| Formula | System | Functional | Remark | Result |
|---|---|---|---|---|
| one excess Rh atom in hydrogenated a-SiCN at 39 at.% H | charge state 0, averaged over cells | r²SCAN | the glass is a bond-switching model | Q_Bader(Rh) at the saddle point of the migration path -0.17 e; total spin magnetic moment at the top of the migration barrier 1 μB; nearest-neighbor distance of Rh at the transition state of migration 1.82 angstrom; deformation energy of the glass at the diffusion transition state 1.52 eV |
| gas-phase reaction Si(iPr)Cl3 → SiCl3 + iPr | - | a collision-limit estimate on PBE0-D3(BJ) | not checked against measurements | log10 of the upper limit to the high-pressure-limit rate constant (s⁻¹) at 200 °C -18.2; log10 of the upper limit to the high-pressure-limit rate constant (s⁻¹) at 300 °C -11.5; log10 of the upper limit to the high-pressure-limit rate constant (s⁻¹) at 400 °C -6.8 |
| rhodium interstitial in amorphous Ta75Si25 | seeded in the largest open-volume sites and relaxed, site-averaged | r²SCAN | this method missed its lab check; a learned potential made the glass; single hops understate the barrier to diffusion | lowest barrier for a single hop 1.11 eV; solution energy at the transition state of the lowest-barrier hop (bulk Rh reference) 0.98 eV |
| clean (0001) facet of Ru | reaction [C4H10O3P]H* + Hf(NEtMe)4 → [C4H10O3P]Hf(NEtMe)3* + HNEtMe (Hf(NEtMe)4 = tetrakis(ethylmethylamido)hafnium) at a full inhibitor layer of butylphosphonic acid (bound by BuPO3H2 → PC4H10O3* + ½ H2; 5.7 per nm²), less one molecule per cell,, cell footprint 1.57 nm², gas pressure set to 10 Pa | transition-state theory on rev-vdW-DF2//r2SCAN+rVV10 | not checked against measurements; a higher saddle may lie on the way; from a constrained structure, not a true saddle; the reference layer relaxed to a lower form; with estimated vibrations | Arrhenius activation energy at 250 °C, relative to the adsorbed state 2.07 eV; common logarithm of the forward reaction rate coefficient (per second, from the adsorbed state) at 250 °C -10.2; log10 of the reaction probability at 250 °C -25.8 |
| gas-phase reaction MgCl(OEt) → MgCl + OEt | - | a collision-limit estimate on r2SCAN-D4//PBE0-D3(BJ) | not checked against measurements | log10 of the upper limit to the high-pressure-limit rate constant (s⁻¹) at 200 °C -21.8; log10 of the upper limit to the high-pressure-limit rate constant (s⁻¹) at 300 °C -14.8; log10 of the upper limit to the high-pressure-limit rate constant (s⁻¹) at 400 °C -9.8 |
| methyl-terminated OSG (SiCOH) with Me/Si ≈ 0.67 (Si27C18O45H54 cell) | one CH4 molecule, at the transition state in the bottleneck of one cell, centered 1.98 Å from the nearest atom of the unperturbed glass, shortest contact H···H 2.02 Å | r2SCAN+rVV10 | the glass is a bond-switching model; one of the path's saddles is unconfirmed, so the barrier may be too low | 13th largest harmonic wavenumber of the guest species with the host immobilized 140 cm^-1; 14th largest harmonic wavenumber of the guest species with the host immobilized 110 cm^-1 |
| loss of Cl⁻ from TaH2Cl on gas-phase electron attachment to leave neutral TaH2 | - | CCSD(T)//ωB97X-D3(BJ) | not checked against measurements; a ground state's spin is unsure | 0 K thermochemical threshold energy 1.73 eV |
| self-trapped holes (peroxide, charge state +2) in amorphous In-Zn-O (In:Zn = 5:1) | residing within a few Å of an O atom with states at the top of the valence band, original first shell: 2 Zn at 1.87 and 1.88 Å, 1 In at 2.07 Å | HSE06 (relaxed in HSE06) | a learned potential made the glass; not checked against measurements, and a related check on crystals missed; one site in one model | effective correlation energy U_eff -0.37 eV |